According to HSE06, C-site Si (SiC) (site 1 of 2) in SrZnC2N4 in No. 11 (1/8 substitution) (remark: doubtful: the cell isn't fully relaxed) has a substitutional energy of 2.00 eV. According to MACE-MPA-0 (machine-learned potential), C-site Si (SiC) in CsPbCO3F in No. 187 (1/6 substitution) (remark: doubtful: the cell's symmetry or starting geometry may have kept it from a lower structure) has a substitutional energy of -1.30 eV. According to HSE06, Hg-site Cr (CrHg) in zinc-blende HgSe (1/16 substitution) (remark: doubtful: it includes the strain energy of another functional's geometry) has a substitutional energy of -0.08 eV. At the SevenNet-l3i5 (machine-learned potential) level, Ge-site Sb (SbGe) in Na2TiGeO5 in No. 129 (1/4 substitution) shows a substitutional energy of 2.16 eV. According to PBEsol, Pt-site Ir (IrPt) (next to 4 Pt and 8 W) in WPt in No. 38 (1/18 substitution) has a substitutional energy of 0.08 eV. According to optB88-vdW, Mg-site Ca (CaMg) (site 3 of 3) in Mg5P8 in No. 12 (1/10 substitution) (remark: doubtful: it includes the strain energy of another functional's geometry) has a substitutional energy of -1.19 eV. At the LDA level, Ag-site Pt (PtAg) in Y3Ag3SnSe8 in No. 166 (1/6 substitution) (remark: doubtful: it includes the strain energy of another functional's geometry) shows a substitutional energy of 0.77 eV. At the r²SCAN+rVV10 level, N-site O (ON) in Ga6NP2As3 in No. 6 (1/4 substitution) (remark: doubtful) shows a substitutional energy of -2.49 eV.